Computed values

At the TM level, full-Heusler AuBa2Sb (+4.5% biaxial strain in the (001) plane) shows an E(ε) − E(0) of 30.77 meV/atom and an average in-plane stress (σ_xx + σ_yy)/2 (tensile > 0) of 3.157 GPa. At the vdW-DF-cx level, tetragonal strontium carbide (+1.2% biaxial strain in the (110) plane) shows an E(ε) − E(0) of 2.585 meV/atom and an average in-plane stress (σ_xx + σ_yy)/2 (tensile > 0) of 1.746 GPa. According to DFT-PBEsol, HNTi [F-43m] (+3% shear strain between [001] and [110]) has an E(ε) − E(0) of -0.736 meV/atom and a σ_shear of 0.709 GPa. At the r²SCAN+D3(BJ) level, CdI2-type hafnium diselenide (-1.2% biaxial strain in the (0001) plane) shows an E(ε) − E(0) of 3.440 meV/atom and an average in-plane stress (σ_xx + σ_yy)/2 (tensile > 0) of -1.855 GPa. According to DFT-r2SCAN, Ag3AlGa2O6 [C2/m] (+1% uniaxial strain along [001]) has an E(ε) − E(0) of 0.581 meV/atom and an axial stress under uniaxial loading (tensile positive) of 1.639 GPa. At the Stillinger-Weber (force field) level, ordered Cd0.75Zn0.25S0.75Te0.25 [Pm] (+1% biaxial strain in the (010) plane, other dimensions held) shows an E(ε) − E(0) of 2.334 meV/atom and an average in-plane stress (σ_xx + σ_yy)/2 (tensile > 0) of 1.437 GPa. At the SevenNet-l3i5 (machine-learned potential) level, PbN3Cl [P21/m] (+0.8% uniaxial strain along [001]) (remark: doubtful: it relaxed to a cell whose proportions differ from the given one's by over 8%) shows an E(ε) − E(0) of 0.079 meV/atom and an axial stress under uniaxial loading (tensile positive) of 0.168 GPa. At the MS-PBEl level, zincblende zinc sulfide [F-43m] (+1% biaxial strain in the (111) plane) (remark: doubtful: the pseudopotential, basis or grid may have caused an error) shows an E(ε) − E(0) of 2.322 meV/atom and an average in-plane stress (σ_xx + σ_yy)/2 (tensile > 0) of 1.852 GPa. At the TPSS level, Al4AsSb3 [P-4m2] (-1% uniaxial strain along [100]) shows an E(ε) − E(0) of 0.765 meV/atom and an axial stress under uniaxial loading (tensile positive) of -0.857 GPa. At the MACE-MPA-0+D3(BJ) (machine-learned potential) level, SrHfO3 (strontium hafnate) [Cmcm] (+3% biaxial strain in the (001) plane, other dimensions held) shows an E(ε) − E(0) of 23.01 meV/atom and an average in-plane stress (σ_xx + σ_yy)/2 (tensile > 0) of 8.453 GPa. According to AM05, ordered Mg0.75Hg0.25Te [P-43m] (+3% uniaxial strain along [001], other dimensions held) has an E(ε) − E(0) of 4.581 meV/atom and an axial stress under uniaxial loading (tensile positive) of 1.382 GPa. According to DFT-PBEsol, rutile titanium dioxide [P42/mnm] (+5.4% shear strain between [110] and [001]) has an E(ε) − E(0) of 11.29 meV/atom and a σ_shear of 6.480 GPa. At the DFT-PBEsol level, wurtzite beryllium oxide [P63mc] (+6.75% shear strain between [1-100] and [11-20]) shows an E(ε) − E(0) of 15.22 meV/atom and a σ_shear of 10.46 GPa. According to DFT-PBEsol, Ba3In2O6 [I4/mmm] (+2% uniaxial strain along [110]) has an E(ε) − E(0) of 3.257 meV/atom and an axial stress under uniaxial loading (tensile positive) of 3.047 GPa. According to DFT (LDA), AsGaSZn [R3m] (+0.75% biaxial strain in the (0001) plane) has an E(ε) − E(0) of 1.206 meV/atom and an average in-plane stress (σ_xx + σ_yy)/2 (tensile > 0) of 1.273 GPa. According to PET-OMAD-S+D3(BJ) (machine-learned potential), orthorhombic tridymite (silica) [C2221] (-0.8% uniaxial strain along [100]) has an E(ε) − E(0) of 0.154 meV/atom and an axial stress under uniaxial loading (tensile positive) of -0.408 GPa.